Computed values

- Au3Pd4 (space group I4/mmm): hybrid DFT (HSE06) formation energy from the elements -0.06 eV per atom
- MoAu$_{3}$Te$_{4}$ (space group #215): MACE-MPA-0 (machine-learned potential) formation energy from the elements -0.07 eV per atom
- Ni$_{2}$AuSn$_{4}$ (space group #166), under an applied pressure of 8 GPa: N12 density of states within about 0.2 eV of the Fermi energy 0.341 states/eV per atom
- L12 FePd$_{3}$: hybrid DFT (HSE06) volume 14.5 Å3/atom